Computed values

DFT-PBEsol predicts that Sc2Sn5 (space group Pmmn) (wavelength: 633, thickness: 10) has a yellowness b* of 1, a chroma C* of 2, a share of sunlight that a flat surface absorbs of 32 %, a transmittance of daylight through a film 10 nm thick of 18 %, a width of the hyperbolic range of photon energy of 0.00 eV and a contrast of the reflectance between polarisations at 633 nm of 7 points.
r2SCAN+rVV10 gives Pd6SnBi2 (space group Pnma) (wavelength: 633, thickness: 10) a yellowness b* of 5, a chroma C* of 5, a share of sunlight that a flat surface absorbs of 37 %, a transmittance of daylight through a film 10 nm thick of 26 %, a width of the hyperbolic range of photon energy of 0.00 eV and a contrast of the reflectance between polarisations at 633 nm of 2 points.
DFT-PBEsol predicts that Nb3Pd (space group Cmmm) (wavelength: 555, thickness: 200) has a yellowness b* of 5, a chroma C* of 6, a share of sunlight that a flat surface absorbs of 31 %, a transmittance of daylight through a film 200 nm thick of 0.00 %, a width of the hyperbolic range of photon energy of 0.00 eV and a contrast of the reflectance between polarisations at 555 nm of 3 points.
DFT-r2SCAN predicts that ZrIrGe (space group Pnma) (wavelength: 633, thickness: 10) has a yellowness b* of 3, a chroma C* of 3, a share of sunlight that a flat surface absorbs of 50 %, a transmittance of daylight through a film 10 nm thick of 23 %, a width of the hyperbolic range of photon energy of 0.00 eV and a contrast of the reflectance between polarisations at 633 nm of 8 points.
DFT-PBEsol predicts that Y4Pd3Ga16 (space group P4/mmm) (wavelength: 633, thickness: 10) has a yellowness b* of 0.0, a chroma C* of 0.0, a share of sunlight that a flat surface absorbs of 35 %, a transmittance of daylight through a film 10 nm thick of 14 %, a width of the hyperbolic range of photon energy of 0.00 eV and a contrast of the reflectance between polarisations at 633 nm of 3 points.
DFT-r2SCAN gives Li4Pd3 (space group I4/mmm) (wavelength: 2480, thickness: 10) a yellowness b* of 2, a chroma C* of 3, a share of sunlight that a flat surface absorbs of 31 %, a transmittance of daylight through a film 10 nm thick of 39 %, a width of the hyperbolic range of photon energy of 0.00 eV and a contrast of the reflectance between polarisations at 2480 nm of 13 points.
DFT-r2SCAN predicts that Mn2Fe5Al (space group I4/mmm) (wavelength: 633, thickness: 10) has a yellowness b* of 7, a chroma C* of 7, a share of sunlight that a flat surface absorbs of 38 %, a transmittance of daylight through a film 10 nm thick of 17 %, a width of the hyperbolic range of photon energy of 0.00 eV and a contrast of the reflectance between polarisations at 633 nm of 7 points.
r2SCAN+rVV10 gives BaCu (space group P6_3/mmc) (wavelength: 633, thickness: 10) a yellowness b* of 16, a chroma C* of 16, a share of sunlight that a flat surface absorbs of 41 %, a transmittance of daylight through a film 10 nm thick of 50 %, a width of the hyperbolic range of photon energy of 0.00 eV and a contrast of the reflectance between polarisations at 633 nm of 12 points.
DFT-r2SCAN gives FeGa2Al6 (space group P-1) (wavelength: 555, thickness: 10) a yellowness b* of 0.0, a chroma C* of 1, a share of sunlight that a flat surface absorbs of 27 %, a transmittance of daylight through a film 10 nm thick of 8.5 %, a width of the hyperbolic range of photon energy of 0.00 eV and a contrast of the reflectance between polarisations at 555 nm of 6 points.
DFT-r2SCAN predicts that Dy2Fe3Ni (space group R-3m) (wavelength: 633, thickness: 10) has a yellowness b* of 4, a chroma C* of 5, a share of sunlight that a flat surface absorbs of 40 %, a transmittance of daylight through a film 10 nm thick of 24 %, a width of the hyperbolic range of photon energy of 0.00 eV and a contrast of the reflectance between polarisations at 633 nm of 7 points.
DFT-PBEsol predicts that Y2Te (space group I4/mmm) (wavelength: 633, thickness: 10) has a yellowness b* of 14.1, a chroma C* of 14, a share of sunlight that a flat surface absorbs of 45 %, a transmittance of daylight through a film 10 nm thick of 36 %, a width of the hyperbolic range of photon energy of 0.00 eV and a contrast of the reflectance between polarisations at 633 nm of 1 points.
DFT-PBEsol gives Ti5Sn3O (space group P63/mcm) (wavelength: 633, thickness: 10) a yellowness b* of 3, a chroma C* of 3, a share of sunlight that a flat surface absorbs of 47 %, a transmittance of daylight through a film 10 nm thick of 25 %, a width of the hyperbolic range of photon energy of 0.00 eV and a contrast of the reflectance between polarisations at 633 nm of 16 points.
DFT-PBEsol gives Sr2Rh12Sn7 (space group P-6) (wavelength: 633, thickness: 10) a yellowness b* of 6, a chroma C* of 6, a share of sunlight that a flat surface absorbs of 39 %, a transmittance of daylight through a film 10 nm thick of 27 %, a width of the hyperbolic range of photon energy of 0.00 eV and a contrast of the reflectance between polarisations at 633 nm of 2 points.
DFT-PBEsol gives NaIn2Ga (space group P4/mmm) (wavelength: 633, thickness: 10) a yellowness b* of 1, a chroma C* of 1, a share of sunlight that a flat surface absorbs of 12 %, a transmittance of daylight through a film 10 nm thick of 22 %, a width of the hyperbolic range of photon energy of 0.00 eV and a contrast of the reflectance between polarisations at 633 nm of 2 points.
DFT-PBEsol gives PrSbTe (space group P4/nmm) (wavelength: 555, thickness: 200) a yellowness b* of -6, a chroma C* of 9, a share of sunlight that a flat surface absorbs of 51 %, a transmittance of daylight through a film 200 nm thick of 0.00 %, a width of the hyperbolic range of photon energy of 0.25 eV and a contrast of the reflectance between polarisations at 555 nm of 1 points.
r2SCAN+rVV10 predicts that Chevrel-phase NdMo6S8 (wavelength: 633, thickness: 10) has a yellowness b* of 3, a chroma C* of 3, a share of sunlight that a flat surface absorbs of 60 %, a transmittance of daylight through a film 10 nm thick of 27 %, a width of the hyperbolic range of photon energy of 0.00 eV and a contrast of the reflectance between polarisations at 633 nm of 3 points.
DFT-r2SCAN predicts that CrTiVTe4 (space group Cm) (wavelength: 633, thickness: 10) has a yellowness b* of -2, a chroma C* of 2, a share of sunlight that a flat surface absorbs of 62 %, a transmittance of daylight through a film 10 nm thick of 38 %, a width of the hyperbolic range of photon energy of 0.00 eV and a contrast of the reflectance between polarisations at 633 nm of 4 points.
DFT-r2SCAN gives Mn4FeGe (space group C2/m) (wavelength: 633, thickness: 10) a yellowness b* of 4, a chroma C* of 4, a share of sunlight that a flat surface absorbs of 43 %, a transmittance of daylight through a film 10 nm thick of 22 %, a width of the hyperbolic range of photon energy of 0.00 eV and a contrast of the reflectance between polarisations at 633 nm of 5 points.
DFT-PBEsol gives Nb2Se (space group C2/m) (wavelength: 555, thickness: 200) a yellowness b* of 3, a chroma C* of 3, a share of sunlight that a flat surface absorbs of 42 %, a transmittance of daylight through a film 200 nm thick of 0.00 %, a width of the hyperbolic range of photon energy of 0.00 eV and a contrast of the reflectance between polarisations at 555 nm of 4 points.
DFT-r2SCAN gives Hf3C2As (space group P6_3/mmc) (wavelength: 550, thickness: 10) a yellowness b* of 11, a chroma C* of 13, a share of sunlight that a flat surface absorbs of 49 %, a transmittance of daylight through a film 10 nm thick of 21 %, a width of the hyperbolic range of photon energy of 0.56 eV and a contrast of the reflectance between polarisations at 550 nm of 1 points.
DFT-PBEsol predicts that Ca3Pd2Ga2 (space group Pbcm) (wavelength: 633, thickness: 10) has a yellowness b* of 10, a chroma C* of 11, a share of sunlight that a flat surface absorbs of 34 %, a transmittance of daylight through a film 10 nm thick of 37 %, a width of the hyperbolic range of photon energy of 0.00 eV and a contrast of the reflectance between polarisations at 633 nm of 16 points.
DFT-PBEsol gives Sc4CP2 (space group Pbam) (wavelength: 633, thickness: 10) a yellowness b* of -1, a chroma C* of 2, a share of sunlight that a flat surface absorbs of 61 %, a transmittance of daylight through a film 10 nm thick of 36 %, a width of the hyperbolic range of photon energy of 0.00 eV and a contrast of the reflectance between polarisations at 633 nm of 14 points.
DFT-PBEsol predicts that Zr5In4 (space group P6_3/mcm) (wavelength: 1550, thickness: 10) has a yellowness b* of -1, a chroma C* of 3, a share of sunlight that a flat surface absorbs of 44 %, a transmittance of daylight through a film 10 nm thick of 27 %, a width of the hyperbolic range of photon energy of 0.00 eV and a contrast of the reflectance between polarisations at 1550 nm of 5 points.
DFT-PBEsol gives HfZrTi2Sb2 (space group I4mm) (wavelength: 555, thickness: 200) a yellowness b* of 8, a chroma C* of 8, a share of sunlight that a flat surface absorbs of 45 %, a transmittance of daylight through a film 200 nm thick of 0.00 %, a width of the hyperbolic range of photon energy of 0.00 eV and a contrast of the reflectance between polarisations at 555 nm of 8 points.
r2SCAN+rVV10 predicts that Y5TeSe4 (space group C2/m) (wavelength: 633, thickness: 10) has a yellowness b* of 44, a chroma C* of 44, a share of sunlight that a flat surface absorbs of 36 %, a transmittance of daylight through a film 10 nm thick of 72 %, a width of the hyperbolic range of photon energy of 0.00 eV and a contrast of the reflectance between polarisations at 633 nm of 5 points.
DFT-PBEsol gives Sc7Al3 (space group Immm) (wavelength: 800, thickness: 10) a yellowness b* of 4, a chroma C* of 5, a share of sunlight that a flat surface absorbs of 43 %, a transmittance of daylight through a film 10 nm thick of 33 %, a width of the hyperbolic range of photon energy of 0.00 eV and a contrast of the reflectance between polarisations at 800 nm of 6 points.
DFT-PBEsol predicts that Ag3TeSe4 (space group Cmmm) (wavelength: 633, thickness: 10) has a yellowness b* of 6, a chroma C* of 6, a share of sunlight that a flat surface absorbs of 31 %, a transmittance of daylight through a film 10 nm thick of 24 %, a width of the hyperbolic range of photon energy of 0.00 eV and a contrast of the reflectance between polarisations at 633 nm of 7 points.
DFT-PBEsol gives Pt5B2 (space group C2/c) (wavelength: 633, thickness: 10) a yellowness b* of 8, a chroma C* of 8, a share of sunlight that a flat surface absorbs of 41 %, a transmittance of daylight through a film 10 nm thick of 30 %, a width of the hyperbolic range of photon energy of 0.00 eV and a contrast of the reflectance between polarisations at 633 nm of 10 points.
DFT-PBEsol predicts that Rb3Au4 (space group Cmcm) (wavelength: 1770, thickness: 10) has a yellowness b* of 8, a chroma C* of 8, a share of sunlight that a flat surface absorbs of 57 %, a transmittance of daylight through a film 10 nm thick of 53 %, a width of the hyperbolic range of photon energy of 0.00 eV and a contrast of the reflectance between polarisations at 1770 nm of 41 points.
DFT-PBEsol predicts that Sr4PtCu3 (space group Pmm2) (wavelength: 633, thickness: 10) has a yellowness b* of 11, a chroma C* of 11, a share of sunlight that a flat surface absorbs of 44 %, a transmittance of daylight through a film 10 nm thick of 42 %, a width of the hyperbolic range of photon energy of 0.00 eV and a contrast of the reflectance between polarisations at 633 nm of 21 points.
DFT-PBEsol predicts that HfTa3C4 (space group Cmmm) (wavelength: 633, thickness: 10) has a yellowness b* of 17, a chroma C* of 20, a share of sunlight that a flat surface absorbs of 38 %, a transmittance of daylight through a film 10 nm thick of 52 %, a width of the hyperbolic range of photon energy of 0.00 eV and a contrast of the reflectance between polarisations at 633 nm of 2 points.
DFT-r2SCAN gives Ti6ON5 (space group C2/m) (wavelength: 633, thickness: 10) a yellowness b* of 15, a chroma C* of 16, a share of sunlight that a flat surface absorbs of 24 %, a transmittance of daylight through a film 10 nm thick of 51 %, a width of the hyperbolic range of photon energy of 0.00 eV and a contrast of the reflectance between polarisations at 633 nm of 0 points.